* UCuAs<sub>2</sub> (space group #129), (100) facet, 7.8 Å film: PBEsol work function 4.21 eV
* Hf<sub>2</sub>ZrNbN<sub>4</sub> (space group #166), (11-20) facet, 6.3 Å film: r2SCAN+D3(BJ) work function 3.08 eV
* Co<sub>2</sub>ZnSn<sub>4</sub> (space group #166), (10-11) facet, 3.6 Å film: HISS work function 4.25 eV
* LaY<sub>4</sub>Al<sub>5</sub> (space group #123), (101) facet, 10.6 Å film: HSE03+SOC work function 3.37 eV
* Nb<sub>8</sub>Au (space group #139), (110) facet, 6.8 Å film: LDA work function 4.27 eV
* Hf<sub>2</sub>CuGa<sub>2</sub> (space group #127), (100) facet, 6.3 Å film: r²SCAN work function 3.87 eV
* MoRh2Zn (space group P4/mmm), (110) surface, 5.9 Å film: HSE06 (remark: doubtful: the k-mesh, or the interpolation on it, may be too coarse) work function 4.64 eV
* CaCuAl, (100) slab, about 14 Å thick (on the ordered crystal's own axes), with Ag for the outermost Cu: PBEsol work function 3.96 eV
* VMoAs<sub>4</sub> (space group #8), (010) facet, 8.2 Å film: HSE12s work function 4.72 eV
* AgAl (space group #227), (001) facet, 4.0 Å film: LDA (remark: doubtful: the k-mesh, or the interpolation on it, may be too coarse) work function 4.46 eV
* Y3Te2Se (space group I4/mmm), (100) surface, 8.4 Å film: r2SCAN+SOC work function 3.12 eV
* ZrRh<sub>5</sub>In<sub>4</sub> (space group #123), (110) facet, 9.2 Å film: SOGGA work function 4.55 eV
* La<sub>3</sub>GeN (space group #127), (100) facet, 3.5 Å film: PBEsol work function 2.55 eV
* Ag<sub>3</sub>Cu<sub>4</sub> (space group #139), (100) facet, 4.2 Å film: PBEsol work function 4.30 eV
* TiW<sub>4</sub> (space group #87), (110) facet, 14.9 Å film: PBEsol work function 4.18 eV
* CoSi (space group Pnma), (100) surface, 7.9 Å film: r²SCAN work function 4.92 eV; vs measured: CoSi (P213): work function 4.87 eV (polycrystal)
* CuAl<sub>2</sub>Se<sub>4</sub> (space group #121), (101) facet, 14.3 Å film: r2SCAN+SOC work function 5.96 eV
* ScTaGa (space group #129), (100) facet, 9.7 Å film: rev-vdW-DF2 work function 3.84 eV
* FePd<sub>6</sub>Zn<sub>5</sub> (space group #12), (100) facet, 13.0 Å film: r²SCAN work function 4.71 eV
* Zr<sub>2</sub>Ta<sub>2</sub>Rh (space group #139), (110) facet, 4.7 Å film: r²SCAN work function 4.15 eV
* FeRh<sub>2</sub>Al<sub>8</sub>, (001) slab, about 11 Å thick (on the ordered crystal's own axes), with Ga for the outermost Al: PBEsol work function 4.51 eV
* Ca<sub>4</sub>Mg (space group #87), (110) facet, 20.3 Å film: HSE06 work function 2.93 eV
* Mg<sub>4</sub>AgIn<sub>5</sub>, (110) slab, about 9 Å thick, with Sn for the outermost In: HISS work function 4.02 eV
* (0001)-oriented trigonal Pt₂AuTe₃ surface (space group P3̄m1), 15.3 Å film: r2SCAN+SOC work function 4.88 eV